DFT results

Compound  Space group  Method  Formation energy [eV/atom]
Ni7B3  P6_3mc  r²SCAN  -0.26
Rb2Pd3S4  Fmmm  r2SCANh  -0.91
CuZn7Be7InS16  R3m  r²SCAN  -0.98
Mg2Cd2Te3Se  C2  r2SCAN+rVV10  -0.84
K3NaHf2Te6  C2/m  r2SCAN+rVV10  -1.17
PdCu2Be6  I4_1/amd  r2SCAN+rVV10  -0.25
ZnMoN2  P6_3mc  r²SCAN  -0.42
Zr6Pd16Al7  Fm-3m  r²SCAN  -0.88
Na2In3Sn2B4N4  P-6m2  PBEsol  -0.69
BaAuI  Pnma  r2SCAN+rVV10  -1.32
Na5Bi6Te12  R-3m  r2SCAN+rVV10  -0.56
NiCuSb2  Pmma  r²SCAN  -0.10